Simulation summary

monoclinic Hf2Zr3Rh2 [C2/m, no. 12] by r2SCAN meta-GGA => EFG tensor eigenvalue Vzz for Hf -6.54 ×10²¹ V/m², asymmetry parameter of the electric field gradient at Hf 0.80, Hf quadrupolar coupling magnitude 533 MHz, highest NQR transition frequency for Hf 106 MHz, EFG tensor eigenvalue Vzz for Rh 10.2 ×10²¹ V/m², asymmetry parameter of the electric field gradient at Rh 0.33